Within a mean-field microkinetic model on r2SCAN+rVV10//rev-vdW-DF2 (worse than guessing on published processes), thermal ALD of Rh on the Rh(211) surface from alternating pulses of [RhCl(CO)₂]2 and HCOOH (doses: 10 Pa for 2 s then 100 Pa for 10 s, with 5 s purges) (remark: this model missed its lab check; every site acts as a step edge in the model; the model has no sink for the precursor's carbon, so any that stays limits growth; the slab's lower magnetic state isn't used; the window has gaps) is found to have a T_low of the atomic layer deposition window, scanned from 50 to 400 °C of 75 °C.
Within a mean-field microkinetic model on rev-vdW-DF2 (worse than guessing on published processes), thermal ALD of Ru on Ru(0001) from Ru(C2H5)Cp(CO)2, then O3, then H2 (doses: 10 Pa for 2 s then 100 Pa for 10 s then 100 Pa for 10 s, with 5 s purges) (remark: this model missed its lab check; the model has no sink for the precursor's carbon, so any that stays limits growth; rests on which adsorbates are assumed to crowd each other; the precursor may go on decomposing, so the real window may end far lower; the film may be impure) is found to have a T_low of the atomic layer deposition window, scanned from 50 to 400 °C of 225 °C.
Within a mean-field microkinetic model on r2SCAN+rVV10//rev-vdW-DF2 (worse than guessing on published processes), thermally driven ALD of Ir on Ir(111) with iridium 2,4-pentanedionate, Ir(C5H7O2)3, followed by H₂O (doses: 10 Pa for 2 s then 100 Pa for 10 s, with 5 s purges, acac: acetylacetonate) (remark: this model missed its lab check; the model has no sink for the precursor's carbon, so any that stays limits growth) is found to have a T_low of the atomic layer deposition window, scanned from 50 to 400 °C of 225 °C.